Simulation summary

Q: What does harmonic transition-state theory on r2SCAN+rVV10//rev-vdW-DF2 give for the surface reaction CCC(C)O_ads → CCO_ads + C2_ads over Mo(321) (remark: the same calculation in rev-vdW-DF2 missed its lab check on barriers)?
A: The lg(k<sub>fwd</sub>/s⁻¹) at 200 °C is 10.8, the lg(k<sub>fwd</sub>/s⁻¹) at 300 °C is 11.2, the lg(k<sub>fwd</sub>/s⁻¹) at 400 °C is 11.5 and the log10 of the reverse reaction rate per site in s⁻¹ at unit coverages and 300 °C is 5.2.

Task: estimate the ωB97M-V//ωB97X-D3(BJ) result for the gas-phase dissociative electron attachment e⁻ + IMe → C5H7N2 (SMILES [CH2]n1[c-][n+](C)cc1) + H⁻ (parent molecule: 1,3-dimethylimidazol-2-ylidene) (remark: not checked against measurements).
Answer: thermodynamic threshold energy at 0 K 3.28 eV

Task: estimate the CCSD(T)//ωB97X-D3(BJ) result for the gas-phase dissociative electron attachment e⁻ + InCl2(PH3) → InCl2⁻ + PH3 (remark: not checked against measurements).
Answer: thermodynamic threshold energy at 0 K -2.93 eV

Q: What does r2SCAN+rVV10//rev-vdW-DF2 give for Ti(N(CH3)2)3(NH2)Cp adsorbed on N/Ti-terminated TiN(100) (remark: the same calculation in rev-vdW-DF2 missed its lab check; some starts fell apart, so it may be short-lived)?
A: The E<sub>f</sub> (vs. Ti(s), CH<sub>4</sub>(g), NH<sub>3</sub>(g), H<sub>2</sub>(g)) is 8.47 eV.

Q: What does r2SCAN molecular dynamics give for one impact of a neutral 25 eV Ne atom on GaN(0001), with three Cl for every four top Ga atoms (incident at 90° to the surface plane, undeflected path 1.42 Å from Cl and 0.16 Å from Ga, respectively 1.8 Å above and 0.1 Å below the highest host atom, depth positive below that atom, target temperature 0 K) (remark: one trajectory, not a mean)?
A: The projectile depth in the 28.7 fs snapshot is -1.03 Å, the projectile depth in the 33.6 fs snapshot is -0.72 Å, the projectile depth in the 44.5 fs snapshot is -0.73 Å, the projectile depth in the 68.6 fs snapshot is -1.93 Å, the projectile depth in the 91.6 fs snapshot is -3.67 Å and the projectile depth in the 105.5 fs snapshot is -4.93 Å.

Q: What does ωB97X-D3(BJ) give for gaseous SeCl(OMe)⁻ (doublet, anion of: chloro(methoxo)selenium)?
A: The zero-point vibrational energy is 1.134 eV, the lowest harmonic vibrational frequency is 44 1/cm and the largest harmonic wavenumber is 3055 1/cm.

Task: estimate the PBE0-D3(BJ) result for gaseous GaF3(py) (py: pyridine).
Answer: Ga-F bond distance, center to ligand 1.749 Å, Ga-N bond distance, center to ligand 2.012 Å, IAO charge on the central Ga 1.45 e and q(Ga) of the central atom from Bader analysis 2.06 e

Task: estimate the r2SCAN+rVV10 result for the reaction Cu(acac)2 → Cu(acac)* + acac* (dissociative adsorption) on pristine Ru(0001) surface (lateral cell area of 1.01 nm²) (remark: crowded by its periodic images; the saddle covers only a later part of the step; the saddle covers only part of the step).
Answer: Bader atomic charge Q(Cu) of the reacting atom in the transition-state structure 0.66 e